DFT results

| crystal | symmetry | system | theory | atomic volume [Å³ per atom] |
|---|---|---|---|---|
| orthorhombic Mo$_2$W$_2$Ir$_2$PtAg | Pmm2, orthorhombic | 1/1 superlattice | PBEsol | 14.9 |
| trigonal TaTi | P$\bar{3}$m1, trigonal | 4/4 superlattice | PET-MAD-S 1.6 (machine-learned potential) | 18.0 |
| tetragonal Co$_2$HfGe$_2$ | I4/mmm, tetragonal | - | BEEF-vdW | 14.6 |
| TiGaRuIr | F-43m | 1 + 1 superlattice | r2SCAN | 14.0 |